DFT results

Formula & Space group & Method & Isotropic Migdal–Eliashberg critical temperature including the spin-orbit interaction [K] \\
\hline
NbPo₃ & Cmcm & isotropic Eliashberg theory in PBEsol, with spin-orbit coupling & 0.0 \\
La₂PbSe & P4/mmm & isotropic Eliashberg theory in PBEsol, with spin-orbit coupling & 0.0 \\
Hf₂Nb₉Tc & Pmm2 & isotropic Eliashberg theory in PBEsol, with spin-orbit coupling & 12.4 \\